Simulation summary

Hf₂VAu [I4/mmm, No. 139] by r²SCAN => largest atomic moment 2.10 μB, magnetisation 0.34 T, size of the spin polarisation at Fermi level 18 %, lead of parallel spins over the best other order 25 meV per magnetic atom
Nb₁₅Fe₁₆Sb₁₆ [I4̄3m, No. 217] by PBEsol (remark: the magnetic order is undecided) => largest atomic moment 0.46 μB, magnetisation 0.00 T, size of the spin polarisation at Fermi level 0.00 %, lead of parallel spins over the best other order -1 meV per magnetic atom
Li₂Cu₂O₃ [Pnnm, No. 58] by r²SCAN => largest atomic moment 0.49 μB, magnetisation 0.00 T
CuFePtCr₂Te₄ [P3m1, No. 156] by r²SCAN (remark: the magnetic order is undecided) => largest atomic moment 3.34 μB, magnetisation 0.18 T, size of the spin polarisation at Fermi level 25 %
Cu₄(SO₄)Te [P2₁/c, No. 14] by r2SCAN+rVV10 (remark: the magnetic order is undecided) => largest atomic moment 0.40 μB, magnetisation 0.04 T, size of the spin polarisation at Fermi level 66 %, lead of parallel spins over the best other order 0.0 meV per magnetic atom
Cu3MgSi4O12 [Pmc21] by r2SCAN+U => largest atomic moment 0.74 μB, magnetisation 0.00 T, lead of parallel spins over the best other order -2 meV per magnetic atom
Y₇B [Cmcm, No. 63] by r²SCAN (remark: the magnetic order is undecided) => largest atomic moment 0.41 μB, magnetisation 0.21 T, size of the spin polarisation at Fermi level 4 %, lead of parallel spins over the best other order 0.0 meV per magnetic atom
LaNi₂NO₅ [P1̄, No. 2] by r2SCAN+U => largest atomic moment 1.65 μB, magnetisation 0.00 T, size of the spin polarisation at Fermi level 0.00 %, lead of parallel spins over the best other order -63 meV per magnetic atom
Co2Sb2O5 [P21/c] by r2SCAN+U+rVV10 => largest atomic moment 2.56 μB, magnetisation 0.00 T, lead of parallel spins over the best other order -25 meV per magnetic atom
ScGe₃As₅ [P3m1, No. 156] by r2SCAN+rVV10 (remark: the magnetic order is undecided) => largest atomic moment 0.06 μB, magnetisation 0.00 T, size of the spin polarisation at Fermi level 1 %
Gd5Si3B [P63/mcm] by r²SCAN => largest atomic moment 7.23 μB, magnetisation 1.27 T, size of the spin polarisation at Fermi level 16 %, lead of parallel spins over the best other order -12 meV per magnetic atom
Pu₅AgHg₂ [I4/mcm, No. 140] by r²SCAN (remark: the magnetic order is undecided) => largest atomic moment 5.42 μB, magnetisation 0.00 T, size of the spin polarisation at Fermi level 0.00 %, lead of parallel spins over the best other order -1 meV per magnetic atom
Ca₃Hf₂Ge [Pc, No. 7] by r²SCAN => largest atomic moment 0.11 μB, magnetisation 0.00 T, size of the spin polarisation at Fermi level 1 %, lead of parallel spins over the best other order 135 meV per magnetic atom
FeMoF₆ [Pmn2₁, No. 31] by r2SCAN+U => largest atomic moment 4.09 μB, magnetisation 0.00 T, lead of parallel spins over the best other order -66 meV per magnetic atom
CaCu₃O₄ [P4/mmm, No. 123] by r2SCAN+U => largest atomic moment 0.68 μB, magnetisation 0.00 T, lead of parallel spins over the best other order -117.1 meV per magnetic atom
MnCoSi₂ [P2₁, No. 4] by r²SCAN => largest atomic moment 1.79 μB, magnetisation 0.54 T, size of the spin polarisation at Fermi level 68 %, lead of parallel spins over the best other order 17 meV per magnetic atom
Hf2TiO5 [Amm2] by r2SCAN+U (remark: the magnetic order is undecided) => largest atomic moment 0.67 μB, magnetisation 0.09 T, size of the spin polarisation at Fermi level 59 %, lead of parallel spins over the best other order 3 meV per magnetic atom
SrIr2O5 [Pmma] by r²SCAN (remark: the magnetic order is undecided) => largest atomic moment 0.32 μB, magnetisation 0.00 T, size of the spin polarisation at Fermi level 0.00 %, lead of parallel spins over the best other order -0.5 meV per magnetic atom
KBaLaTi₂ReO₉ [P3m1, No. 156] by HSE06 => largest atomic moment 1.30 μB, magnetisation 0.00 T, lead of parallel spins over the best other order -98 meV per magnetic atom
VNiC [P1̄, No. 2] by r²SCAN (remark: the magnetic order is undecided) => largest atomic moment 0.84 μB, magnetisation 0.26 T, size of the spin polarisation at Fermi level 38 %, lead of parallel spins over the best other order 0.0 meV per magnetic atom
Co₂NiCu₃As₃ [P2₁/m, No. 11] by r2SCAN+rVV10 (remark: the magnetic order is undecided) => largest atomic moment 0.43 μB, magnetisation 0.05 T, size of the spin polarisation at Fermi level 18 %, lead of parallel spins over the best other order 0.0 meV per magnetic atom
Cr₂O(SO₄)₂ [C2/c, No. 15] by r2SCAN+U => largest atomic moment 2.15 μB, magnetisation 0.00 T, lead of parallel spins over the best other order -50 meV per magnetic atom
Fe₆CoRhPt [P3̄m1, No. 164] by r²SCAN => largest atomic moment 3.21 μB, magnetisation 2.18 T, size of the spin polarisation at Fermi level 43 %, lead of parallel spins over the best other order 60 meV per magnetic atom
CeFeInCl6 [P42nm] by r2SCAN+U (remark: the magnetic order is undecided) => largest atomic moment 3.64 μB, magnetisation 0.22 T, lead of parallel spins over the best other order 0.0 meV per magnetic atom